First-principles data

DFT (r2SCAN) predicts that YGeS [I4/mmm] (remark: metallic, and in good metals electrons carry most of the heat) has a B/G of 1.53, a P-wave velocity V_P of 5.62 km/s, a transverse speed of sound of 3.32 km/s, an average acoustic velocity of 3.67 km/s, a Debye temperature (Θ_D) of 397 K and a κ_L,min of 0.90 W/mK.